Computed values

compound  system  functional  remark  a_iso(¹¹B) [MHz]  b(¹¹B) (A∥ = a + 2b) [MHz]  C_Q(¹¹B) [MHz]  atomic spin population (Voronoi partitioning) [electrons]
c-BN  C_B–Si_B pair, charge +1, spin 1/2, about Cs symmetry, nucleus: B with 4 N at 1.54 to 1.57 Å, 2.32 Å from the atom with the most spin  PBEsol on HSE06 geometries  this charge is never the stable one  16.3  1.18  0.34  0.020